First-principles data

According to DD-PBE0 on HSE06 geometries, a Fe substitutional on Ti (Fe(Ti)) in rutile TiO₂ (space group P4₂/mnm) (charge +2, spin 2, about Cs symmetry, nucleus: O with 3 Ti at 1.91 to 2.01 Å, 4.09 Å from the atom with the most spin, mean of 2 alike) (remark: the sign means little, as η is near 1) has a CQ(¹⁷O) of 1.38 MHz.

According to r2SCAN on HSE06 geometries, a Ni substitutional on Hf (Ni(Hf)) in monoclinic HfO₂ (charge +1, spin 1/2, about C1 symmetry, nucleus: O with 1 Ni at 1.85 Å and 2 Hf at 2.10 to 2.14 Å, 2.55 Å from the atom with the most spin) (remark: a lower, rearranged state exists; the ground state is unsure) has a CQ(¹⁷O) of -7.68 MHz and a spin-up minus spin-down electron count in the atom's Voronoi cell of 0.048 electrons.

At the r2SCAN on HSE06 geometries level, an Al substitutional on Si (Al(Si)) in α-quartz SiO₂ (space group P3₂21) (charge +1, spin 1, about C2 symmetry, nucleus: O with 1 Si at 1.69 Å and 1 Al at 1.80 Å, with the most spin, mean of 2 alike) (remark: HSE06, which gave the structure, may spread the hole too far) shows a CQ(¹⁷O) of -8.38 MHz and a spin-up minus spin-down electron count in the atom's Voronoi cell of 0.568 electrons.

According to PBEsol on HSE06 geometries, Cl on O's site next to a vacancy of O in monoclinic ZrO2 (space group P21/c) (charge -2, spin 1/2, on the O site with 4 Zr at a mean 2.21 Å and the O site with 3 Zr at a mean 2.09 Å, about C1 symmetry, nucleus: O with 4 Zr at 2.14 to 2.30 Å, 2.3 Å from the atom with the most spin) (remark: the sign means little, as η is near 1) has a CQ(¹⁷O) of 0.55 MHz.

At the r2SCAN on HSE06 geometries level, antisite O on the N sublattice (O(N)) in sinoite (Si₂N₂O) (charge -2, spin 1/2, about C1 symmetry, nucleus: O with 2 Si at 1.60 to 1.66 Å, 1.66 Å from the atom with the most spin) (remark: this charge is never the stable one) shows a CQ(¹⁷O) of -4.70 MHz and a spin-up minus spin-down electron count in the atom's Voronoi cell of 0.034 electrons.

According to PBEsol on HSE06 geometries, an oxygen divacancy (V(O)–V(O)) in hexagonal La₂O₃ (space group P-3m1) (charge -3, spin 3/2, on the O site with 4 La at a mean 2.39 Å and the O site with 4 La at a mean 2.39 Å, about C2h symmetry, nucleus: O with 4 La at 2.33 to 2.44 Å, 4.6 Å from the atom with the most spin, mean of 4 alike) (remark: the ground state is unsure; the sign means little, as η is near 1) has a CQ(¹⁷O) of 0.63 MHz.

At the r2SCAN on HSE06 geometries level, Ni on Ga's site in β-Ga2O3 (space group C2/m) (charge 0, spin 1/2, on the Ga site with 6 O at a mean 2.00 Å, about C1 symmetry, nucleus: O with 2 Ga at 1.85 to 1.96 Å and 1 Ni at 1.91 Å, 1.91 Å from the atom with the most spin) shows a CQ(¹⁷O) of 6.64 MHz and a spin-up minus spin-down electron count in the atom's Voronoi cell of -0.012 electrons.

At the r2SCAN on HSE06 geometries level, La on Al's site in α-Al2O3 (space group R-3c) (charge +2, spin 1, about C1 symmetry, nucleus: O with 3 Al at 1.87 to 1.95 Å, 1 O at 2.10 Å and 1 La at 2.23 Å, 2.1 Å from the atom with the most spin) shows a CQ(¹⁷O) of -4.82 MHz and a spin-up minus spin-down electron count in the atom's Voronoi cell of 0.347 electrons.

At the DD-PBE0 on HSE06 geometries level, a Co substitutional on Ga (Co(Ga)) in ZnGaInO₄ (space group P2/m) (Ga and Zn ordered in rows, charge 0, spin 2, about Cs symmetry, nucleus: O with 1 Ga at 1.88 Å, 2 Zn at 1.97 Å and 1 Co at 2.16 Å, 2.16 Å from the atom with the most spin) (remark: the sign means little, as η is near 1) shows a CQ(¹⁷O) of -2.32 MHz.

According to r2SCAN on HSE06 geometries, a Ti substitutional on Hf (Ti(Hf)) in ordered Hf₀.₅Zr₀.₅O₂ (space group Pc) (polar orthorhombic phase, Hf and Zr in alternate (001) planes, charge -1, spin 1/2, about C1 symmetry, nucleus: O with 1 Hf at 2.01 Å, 1 Zr at 2.11 Å and 1 Ti at 2.13 Å, 2.13 Å from the atom with the most spin) has a CQ(¹⁷O) of 1.61 MHz and a spin-up minus spin-down electron count in the atom's Voronoi cell of 0.014 electrons.

According to r2SCAN on HSE06 geometries, Mg on In's site next to a vacancy of In in bixbyite In2O3 (space group Ia-3) (charge 0, spin 1, on the In site with 6 O at a mean 2.18 Å and the In site with 6 O at a mean 2.19 Å, about C1 symmetry, nucleus: O with 1 O at 1.21 Å, 1.21 Å from the atom with the most spin) has a CQ(¹⁷O) of -9.53 MHz and a spin-up minus spin-down electron count in the atom's Voronoi cell of 0.908 electrons.

According to r2SCAN on HSE06 geometries, the vacancy–Sn complex (V(Zn)–Sn(Zn)) in ZnO (charge +2, spin 1, about Cs symmetry, nucleus: O with 4 Zn at 1.95 to 1.99 Å, 3.02 Å from the atom with the most spin, mean of 2 alike) has a CQ(¹⁷O) of -0.77 MHz and a spin-up minus spin-down electron count in the atom's Voronoi cell of 0.043 electrons.

According to r2SCAN on HSE06 geometries, a F substitutional on O (F(O)) in hafnon (HfSiO₄) (charge 0, spin 1/2, about Cs symmetry, nucleus: O with 1 Si at 1.65 Å and 2 Hf at 2.15 to 2.18 Å, 2.65 Å from the atom with the most spin) (remark: this charge is never the stable one; the sign means little, as η is near 1) has a CQ(¹⁷O) of -2.56 MHz.

According to r2SCAN on HSE06 geometries, a Sn-site vacancy (V(Sn)) in rutile SnO₂ (charge -1, spin 1/2, about C1 symmetry, nucleus: O with 3 Sn at 2.05 to 2.09 Å, 2.57 Å from the atom with the most spin) (remark: the state is in doubt) has a CQ(¹⁷O) of 6.26 MHz and a spin-up minus spin-down electron count in the atom's Voronoi cell of 0.040 electrons.